Calculated properties

| formula | space group | functional | result |
|---|---|---|---|
| PtC₆N₄H₁₂Cl₂ | P-1, triclinic | r2SCAN+rVV10 | EFG V_zz (Cl) 22.1 ×10²¹ V/m²; EFG asymmetry (Cl) 0.13; absolute value of the nuclear quadrupole coupling constant of chlorine 43.7 MHz; Cl NQR frequency ν_NQR (highest line) 21.9 MHz |
| La₂SeS | R-3m, rhombohedral | r2SCAN+rVV10 | EFG V_zz (S) 0.12 ×10²¹ V/m²; EFG asymmetry (S) 0.00; absolute value of the nuclear quadrupole coupling constant of sulfur 0.200 MHz; S NQR frequency ν_NQR (highest line) 0.100 MHz |
| Cr2Ru2N | R-3m | DFT (r2SCAN) | EFG V_zz (Cr) -1.62 ×10²¹ V/m²; EFG asymmetry (Cr) 0.84; absolute value of the nuclear quadrupole coupling constant of chromium 5.86 MHz; Cr NQR frequency ν_NQR (highest line) 3.26 MHz; EFG V_zz (Ru) 0.97 ×10²¹ V/m²; EFG asymmetry (Ru) 0.95 |
| La2Co3 | Cmce | DFT (r2SCAN) | EFG V_zz (La) -13.0 ×10²¹ V/m²; EFG asymmetry (La) 0.75; absolute value of the nuclear quadrupole coupling constant of lanthanum 64.8 MHz; La NQR frequency ν_NQR (highest line) 13.1 MHz |
| C₁₃H₁₀F₃NO₂ | P-1, triclinic | r2SCAN+rVV10 | EFG V_zz (N) -8.40 ×10²¹ V/m²; EFG asymmetry (N) 0.26; absolute value of the nuclear quadrupole coupling constant of nitrogen 4.15 MHz; N NQR frequency ν_NQR (highest line) 3.39 MHz |
| Pb₂MgUO₆ | P2₁/c, monoclinic | DFT (r2SCAN) | EFG V_zz (Pb) -11.5 ×10²¹ V/m²; EFG asymmetry (Pb) 0.05; EFG V_zz (Mg) 0.44 ×10²¹ V/m²; EFG asymmetry (Mg) 0.97; absolute value of the nuclear quadrupole coupling constant of magnesium 2.14 MHz; Mg NQR frequency ν_NQR (highest line) 0.567 MHz |
| Ca₂Au₃In | Fmmm, orthorhombic | DFT (r2SCAN) | EFG V_zz (In) 25.6 ×10²¹ V/m²; EFG asymmetry (In) 0.06; absolute value of the nuclear quadrupole coupling constant of indium 477 MHz; In NQR frequency ν_NQR (highest line) 79.5 MHz |
| Cu2Au3Ga | Cmmm | DFT (r2SCAN) | EFG V_zz (Ga) 1.50 ×10²¹ V/m²; EFG asymmetry (Ga) 0.21; absolute value of the nuclear quadrupole coupling constant of gallium 6.19 MHz; Ga NQR frequency ν_NQR (highest line) 3.12 MHz |